Computed values

Ti2NbC2 (space group C2/c) by r2SCAN, for its lowest face → surface energy γ 2.02 J/m^2, work function Φ 3.84 eV
Y2O4 (space group C2/m) by r2SCAN, for its lowest face → surface energy γ 0.99 J/m^2, E_vac − E_VBM for this surface 5.34 eV